r2SCAN with HSE06 band edges predicts that 2H delafossite copper indium oxide has a p-type Fermi-level pinning energy relative to the valence band maximum of -0.35 eV and an n-type doping limit below the CBM of -0.21 eV. r2SCAN with HSE06 band edges gives ZrRhSb [F4̄3m] a p-type Fermi-level pinning energy relative to the valence band maximum of -0.50 eV and an n-type doping limit below the CBM of -0.26 eV. r2SCAN+rVV10 with HSE06 band edges gives AgAlTeSe [I2₁2₁2₁] a p-type Fermi-level pinning energy relative to the valence band maximum of 0.12 eV and an n-type doping limit below the CBM of 0.83 eV. r2SCAN+rVV10 with HSE06 band edges predicts that ZrOTe [P4/nmm] (remark: only lower bounds) has a p-type Fermi-level pinning energy relative to the valence band maximum of -0.35 eV and an n-type doping limit below the CBM of -0.36 eV. r2SCAN with HSE06 band edges predicts that YP₅ (yttrium pentaphosphide) [P2₁/m] has a p-type Fermi-level pinning energy relative to the valence band maximum of -0.51 eV and an n-type doping limit below the CBM of -1.13 eV. r2SCAN with HSE06 band edges gives La₃MgAlS₇ [P6₃] a p-type Fermi-level pinning energy relative to the valence band maximum of 0.69 eV and an n-type doping limit below the CBM of 0.69 eV. r2SCAN with HSE06 band edges predicts that Zn₃GaAlSe₆ [R3] has a p-type Fermi-level pinning energy relative to the valence band maximum of 0.69 eV and an n-type doping limit below the CBM of 0.88 eV. r2SCAN with HSE06 band edges gives SrSnO₃ (strontium stannate) [Imma] (remark: The perfect crystal gains by a distortion that a defect or a carrier set off in another calculation, so it is probably unstable at 0 K, and these numbers are for the undistorted form) a p-type Fermi-level pinning energy relative to the valence band maximum of 0.94 eV and an n-type doping limit below the CBM of -0.92 eV. r2SCAN with HSE06 band edges predicts that AgZnGaS₃ [Cm] has a p-type Fermi-level pinning energy relative to the valence band maximum of 0.07 eV and an n-type doping limit below the CBM of 0.52 eV. r2SCAN with HSE06 band edges gives NaCuZrS₃ [Cmcm] (remark: only lower bounds) a p-type Fermi-level pinning energy relative to the valence band maximum of 0.00 eV and an n-type doping limit below the CBM of 0.09 eV. r2SCAN with HSE06 band edges gives luzonite-type InGa₃N₄ a p-type Fermi-level pinning energy relative to the valence band maximum of 0.05 eV and an n-type doping limit below the CBM of -1.72 eV. r2SCAN with HSE06 band edges predicts that GaAl₃P₄ [P4̄3m] has a p-type Fermi-level pinning energy relative to the valence band maximum of -0.13 eV and an n-type doping limit below the CBM of -0.66 eV.